Calculated properties

Calculations on Ag2PdRuF8 in P-1 with r2SCAN meta-GGA yield a Néel point of 4.8 K, a mean-field critical temperature of 6.7 K, a Curie–Weiss temperature of -3.0 K, a total magnon bandwidth W_mag of 2.2 meV, a fastest spin-wave speed of 0.83 km s⁻¹ and a minimum magnon velocity v_min of 0.62 km s⁻¹.

Calculations on Ga2 Pd5 Y1 in I4/mmm, #139 with r2SCAN meta-GGA yield a per-atom electron population of the occupied Ga(4p) states of 2.2 and a normalized first moment of the occupied Ga 4p projected density of states about EF of -4.21 eV.

With r2SCAN meta-GGA, we obtain for C1 Ru1 Sc2 Zn1 in P4/mmm, #123 a carbon electric field gradient (Vzz) of -2.60 ×10²¹ V/m² and an EFG asymmetry parameter η at the C site of 0.00.

With r2SCAN meta-GGA, we obtain for ordered Hf0.5Ti0.5Ru in Fm-3m, #225 a L* of 79, a CIELAB red-green coordinate a* of 0.00, a CIELAB b* of 1 and a chroma C* of 1.